{"compound": "methylated a-SiO2 (SiOCH model) with 2.8 Si-CH3 and 1.4 OH per nm²", "system": "reaction [C4H12NSi]* + Ru(tmm)(CO)3 → [C4H12NSi]Ru(tmm)(CO)2* + CO (Ru(tmm)(CO)3 = tricarbonyl(trimethylenemethane)ruthenium) at a full inhibitor layer of bis(dimethylamino)dimethylsilane (bound by SiMe2(NMe2)2 + H* → SiC4H12N* + C2H7N; 0.7 per nm²), in-plane cell area 1.45 nm²", "method": "r2SCAN+rVV10", "remark": "not checked against measurements; one patch of a glass that a learned potential made; the slab may have a lower form", "reaction energy (from the separated reactants to the adsorbed products) [eV]": 0.59, "reaction energy (from the separated reactants to the separated products) [eV]": 0.77}
{"compound": "reaction RuO(chd)* → Ru(chd)* + O* on Ru(10-15)", "system": "chd: 1,3-cyclohexadiene", "method": "RPBE//rev-vdW-DF2", "remark": "this method puts whole depositions too far uphill", "reaction energy (each species adsorbed separately) [eV]": -0.65}
{"compound": "CH3CO(ads) → CH3(ads) + CO(ads) on Mo(321)", "method": "rev-vdW-DF2", "remark": "not checked against measurements", "reaction energy (each species adsorbed separately) [eV]": -0.41}